MgNb2O4 (magnesium niobium oxide) in Pnnm by hybrid DFT (HSE06) → calculated smallest valence-to-conduction band separation at the same k-point 2.24 eV